## a-HfO2 slab with 6.7 surface OH per nm², reaction [C6H6N]* + GaCl3 → Cl* + [C6H6N]GaCl2 at a full inhibitor layer of aniline (bound by aniline + OH* → C6H6N* + H2O; 4.2 per nm²), 1.19 nm² cell
rev-vdW-DF2//r2SCAN+rVV10 results
remark: not checked against measurements; one patch of a glass that a learned potential made
net reaction energy with reactants and products at infinite separation: -0.15 eV

## a-SiO2 slab with 4.1 surface OH per nm², reaction O-H* + MoCl5 → O-MoCl4* + HCl at a full inhibitor layer of octylphosphonic acid (bound by OctPO3H2 + OH* → PC8H18O3* + H2O; 4.1 per nm²), less one molecule per cell,, 1.45 nm² cell
optB88-vdW//r2SCAN+rVV10 results
remark: not checked against measurements; one patch of a glass that a learned potential made; the reference layer relaxed to a lower form; the slab has a lower form
adsorbed-product state energy with respect to the isolated reactants: -0.93 eV

## TiN(111), with a full layer of O in the places of the next N, and H on one O in three, carrying the product of O-H* + Ru(tmm)(CO)3 → O-Ru(CO)3(tmm·H)*, reaction Ru(CO)3(tmm·H)* + H2 → RuH(CO)3* + tmm·H2, 0.93 nm² cell
rev-vdW-DF2//r2SCAN+rVV10 results
remark: not checked against measurements; the precursor's own reaction is doubtful; the reference surface relaxed to a lower form
net reaction energy with reactants and products at infinite separation: 0.95 eV
ΔE_rxn (separated reactants → separated products, surface annealed): -0.06 eV

## amorphous Si3N4 film surface with NH2 and NH site densities of 4.3 and 4.3 nm⁻², respectively, reaction N-H* + NiCp2 → N-Ni(C5H5)* + CpH (NiCp2 = bis(cyclopentadienyl)nickel), 1.16 nm² cell
rev-vdW-DF2//r2SCAN+rVV10 results
remark: not checked against measurements; its edge-sharing tetrahedra may be unusually reactive; one patch of a glass that a learned potential made; the slab has a lower form
adsorbed-product state energy with respect to the isolated reactants: -0.18 eV
net reaction energy with reactants and products at infinite separation: 0.79 eV
ΔE_rxn (separated reactants → separated products, surface annealed): 0.65 eV
product desorption energy: 0.97 eV

## clean copper (111) surface, reaction MoO2(acac)2 → MoO2(acac)* + acac* (MoO2(acac)2 = bis(acetylacetonato)dioxomolybdenum), 1.48 nm² cell
rev-vdW-DF2//r2SCAN+rVV10 results
remark: not checked against measurements
annealed-surface reaction energy, separated reactants to adsorbed products: -0.80 eV

## clean tungsten (110) surface, reaction MoO2(acac)2 → C10H13MoO6* + H* (by C-H scission; MoO2(acac)2 = bis(acetylacetonato)dioxomolybdenum) at a full inhibitor layer of butanethiol (bound by BuSH → C4H9S* + ½ H2; 6.1 per nm²), less one molecule per cell,, 1.48 nm² cell
optB88-vdW//r2SCAN+rVV10 results
remark: not checked against measurements; the reference layer relaxed to a lower form
adsorbed-product state energy with respect to the isolated reactants: -0.07 eV